DFT results

| Compound | Symmetry | Method | Largest local spin magnetic moment μ_spin [μ_B] |
|---|---|---|---|
| Ba2SrFeO6 | No. 87 | HSEsol | 2.630 |